Calculated properties

The reaction O-Al(iBu)2* + H → O-Al(iBu)* + isobutane (ligand's removal by a hydrogen atom; following O-H* + Al(iBu)3 → O-Al(iBu)2* + isobutane; the grafted Al is bonded to one O and one OH of the surface) on α-cristobalite SiO2(101) with 4.9 single silanols per nm² (1.63 nm² cell) was studied in transition-state theory on r²SCAN+rVV10 (remark: not checked against measurements; a lower path may exist), where its log_10 r for barrier crossing from the gas phase (r in s⁻¹ per unoccupied site, p = 1 Torr, T = 100 °C) equals -4.5, its log_10 r for barrier crossing from the gas phase (r in s⁻¹ per unoccupied site, p = 1 Torr, T = 200 °C) equals -2.6, its log_10 r for barrier crossing from the gas phase (r in s⁻¹ per unoccupied site, p = 1 Torr, T = 300 °C) equals -1.3 and its log_10 r for barrier crossing from the gas phase (r in s⁻¹ per unoccupied site, p = 1 Torr, T = 400 °C) equals -0.5. Within rev-vdW-DF2, a bilayer of boron phosphide on WSSe (Se-W-S from the bottom) in AbA Ba stacking (sites lettered from the bottom, anions in capitals, strained to a common lattice) (remark: not checked against measurements) is found to have a valence band edge Ev relative to the vacuum above the top surface of -5.350 eV and an EC − E_vac,top of -4.377 eV. Within r²SCAN+rVV10, the reaction P-O + HBr → P-Br + H-O of one molecule with one P-O bond in Si28B6P4O75 glass (a borophosphosilicate with Si, B and P in the atomic proportions 14:3:2) (one bond, 1.58 Å, low-TS and low-product site, attacked P: 4 O, leaving O: 1 P, 1 Si, at 137° to the bond) (remark: the glass is a bond-switching model) is found to have a zero-point energy correction to the pre-reaction complex energy (relative to the free gas and the empty glass) of 0.05 eV and a zero-point vibrational energy correction to the reaction energy (isolated molecule and bare glass as reactants) of 0.15 eV. Within DFT-r2SCAN, a Ga atom (bonded to 4 O at 1.78 to 1.92 Å) in amorphous Ga-Zn oxide (Ga:Zn = 2:1) (defect-free, quenched sample 6) (remark: such values missed their lab check; a learned potential made the glass) is found to have a NQCC C_Q for Ga-71 of -29.6 MHz and a quadrupole asymmetry parameter η of 0.37.